First-principles data

crystal & symmetry & system & theory & remark & result \\
\hline
3C-SiC & F-43m & Mn on Si's site, 3C polytype, charge -2, spin 5/2, about Td symmetry, nucleus: C with 4 Si at 1.88 to 1.89 Å, 5.66 Å from the atom with the most spin, mean of 4 alike & r2SCAN on HSE06 geometries & - & Voronoi spin population of the atom 0.002 electrons \\
α-Al2O3 & R-3c & C on Al's site next to La on Al's site, charge +2, spin 1/2, about C1 symmetry, nucleus: Al with 6 O at 1.84 to 1.97 Å, 3.75 Å from the atom with the most spin & HSE06 hybrid DFT & - & Voronoi spin population of the atom 0.014 electrons; l = 0 projected spin population in the atom's PAW sphere 0.002 electrons; N$_p$↑ − N$_p$↓ in the atom's PAW sphere 0.008 electrons; d-orbital spin population in the atom's PAW sphere 0.006 electrons \\
cubic Y$_2$O$_3$ & - & vacancy–aluminum defect pair (V$_\text{O}$–Al$_\text{Y}$), charge -1, spin 1/2, on the Y site with 6 O at a mean 2.28 Å, about C1 symmetry, nucleus: Y with 5 O at 2.24 to 2.36 Å, with the most spin & PBEsol on HSE06 geometries & - & Voronoi spin population of the atom 0.207 electrons \\
ordered Hf$_{0.5}$Zr$_{0.5}$O$_2$ & Pc & hydrogen–aluminum defect pair (H$_\text{i}$–Al$_\text{Hf}$), polar orthorhombic phase, Hf and Zr in alternate (001) planes, charge -1, spin 1/2, about C1 symmetry, nucleus: Zr with 7 O at 2.06 to 2.48 Å, with the most spin & DD-PBE0 on HSE06 geometries & this charge is never the stable one & Voronoi spin population of the atom 0.488 electrons \\
InP & - & substitutional gallium on the phosphorus site (Ga$_\text{P}$), charge 0, spin 1, about C3v symmetry, nucleus: In with 4 P at 2.55 to 2.56 Å, 6.55 Å from the atom with the most spin, mean of 3 alike & DD-PBE0 on HSE06 geometries & the ground state is unsure & Voronoi spin population of the atom 0.007 electrons \\
zinc-blende GaP & F-43m & Tc on Ga's site, charge -1, spin 1/2, about C3v symmetry, nucleus: Ga with 4 P at 2.34 to 2.36 Å, 3.79 Å from the atom with the most spin, mean of 3 alike & DD-PBE0 on HSE06 geometries & - & Voronoi spin population of the atom 0.006 electrons \\
monoclinic HfO$_2$ & P2$_1$/c & yttrium–tantalum defect pair (Y$_\text{Hf}$–Ta$_\text{Hf}$), charge -1, spin 1/2, about C1 symmetry, nucleus: Ta with 7 O at 2.00 to 2.24 Å, part of the defect and with the most spin & PBEsol on HSE06 geometries & - & Voronoi spin population of the atom 0.545 electrons \\
monoclinic ZrO$_2$ & - & vacancy–silicon defect pair (V$_\text{O}$–Si$_\text{Zr}$), charge +1, spin 1/2, on the O site with 3 Zr at a mean 2.09 Å, about C1 symmetry, nucleus: Si with 4 O at 1.66 to 1.70 Å, part of the defect, 3.36 Å from the atom with the most spin & DD-PBE0 on HSE06 geometries & this charge is never the stable one & Voronoi spin population of the atom 0.011 electrons \\